Computed values

Formula & Symmetry & Functional & Bulk elastic modulus [GPa] \\
\hline
LaIrRhSnP & P4/nmm & PET-OMat-S (machine-learned potential) & 139 \\
V$_{2}$IrRh$_{5}$ & Amm2, no. 38 & PET-OMAD-S (machine-learned potential) & 278 \\
MoWFe$_{4}$Pt$_{6}$ & I4/mmm, no. 139 & EAM (force field) & 205 \\
Pt$_{6}$In$_{8}$Si & R-3, no. 148 & DFT (PBEsol) & 131 \\
CuAlSeS & Cc, no. 9 & PET-OMat-S (machine-learned potential) & 73 \\
Sn$_{4}$PSe$_{3}$ & I4/mmm, no. 139 & PET-MAD-S 1.6 (machine-learned potential) & 57 \\
AgCu$_{4}$Al$_{3}$ & P3m1, no. 156 & SevenNet-0 (machine-learned potential) & 110 \\
Rb$_{2}$Na$_{2}$MgCd$_{3}$Bi$_{4}$ & Fmm2, no. 42 & DFT (PBEsol) & 17 \\
TaPd$_{9}$Sb$_{2}$ & P4/mmm, no. 123 & PET-OMat-S (machine-learned potential) & 149 \\
HfIr$_{2}$Ga & Fmmm, no. 69 & DFT (PBEsol) & 239 \\
In4AlAs3Sb2 & Cm & PET-MAD-S 1.6 (machine-learned potential) & 52 \\
TiNi$_{6}$Ge$_{6}$ & P6/mmm, no. 191 & DFT (PBEsol) & 172 \\
Zr$_{4}$CO & P2/m, no. 10 & SevenNet-l3i5 (machine-learned potential) & 144 \\
V$_{7}$Rh & I4/mmm, no. 139 & DFT (PBEsol) & 218 \\
V$_{3}$W$_{3}$Mo & P-1, no. 2 & MACE-MPA-0 (machine-learned potential) & 285 \\
Zr$_{4}$InGeN$_{2}$ & P-6m2, no. 187 & DFT (PBEsol) & 155 \\
Cu$_{3}$Ga & Pm-3m, no. 221 & DFT (PBEsol) & 152 \\
Ti2Rh2AsP & P-4m2 & PET-OMAD-S (machine-learned potential) & 164 \\
HfCo2P2 & P-3m1 & PET-OMat-S (machine-learned potential) & 177 \\
SrNb$_{2}$O$_{6}$ & P-31m, no. 162 & DFT (PBEsol) & 101 \\
Ti$_{2}$Mn$_{3}$Si & P6$_{3}$/mmc, no. 194 & PET-OMat-S (machine-learned potential) & 188 \\
BaSrPtO$_{3}$ & C2/m, no. 12 & MACE-MPA-0 (machine-learned potential) & 90 \\
Ba$_{2}$Au$_{6}$SiGe & P4mm, no. 99 & PET-MAD-S 1.6 (machine-learned potential) & 68 \\
V$_{3}$W$_{2}$Mo$_{3}$ & Immm, no. 71 & PET-OMAD-S (machine-learned potential) & 236 \\